Simulation summary

Formula & Symmetry & Theory & Remark & Result \\
\hline
C$_{4}$H$_{4}$N$_{2}$S$_{2}$ & P2$_{1}$/c & r2SCAN + spin-orbit coupling & - & valence spin splitting 0.00 meV; valence spin splitting coefficient α 0.00 eV Å; conduction spin splitting 0.00 meV; conduction spin splitting coefficient α 0.00 eV Å \\
LiBr$_{7}$ & P$\bar{1}$ & r2SCAN+rVV10 & - & bulk over shear modulus 2.23; longitudinal sound speed 2.30 km/s; transverse sound speed 1.22 km/s; mean sound speed 1.36 km/s; Debye temperature 130 K; minimum lattice thermal conductivity 0.27 W/(m K) \\
La3YbCu2O8 & P4mm & DFT (r2SCAN) & - & mean electron effective mass 0.78 electron masses \\
Y3AlN2 & P63/mmc & DFT (r2SCAN) & metallic, and in good metals electrons carry most of the heat & bulk over shear modulus 1.48; longitudinal sound speed 6.55 km/s; transverse sound speed 3.91 km/s; mean sound speed 4.32 km/s; Debye temperature 488 K; minimum lattice thermal conductivity 1.1 W/(m K) \\
BaCuScTe$_{3}$ & P2$_{1}$/m & r2SCAN+rVV10 & - & elastic constant (C46) -1.0 GPa \\
VRuPd & Cmc21 & DFT (r2SCAN) & - & colour CIELAB (L*) 84; colour CIELAB (a*) 1; colour CIELAB (b*) 0.00; colour CIELAB (C*) 1 \\
Y$_{4}$MgPt & F$\bar{4}$3m & DFT (r2SCAN) & - & site moments (Mg) 0.03 μB \\
HfNiP$_{2}$ & P4/nmm & DFT (r2SCAN) & metallic, and in good metals electrons carry most of the heat & bulk over shear modulus 2.02; longitudinal sound speed 5.65 km/s; transverse sound speed 3.09 km/s; mean sound speed 3.44 km/s; Debye temperature 424 K; minimum lattice thermal conductivity 1.1 W/(m K) \\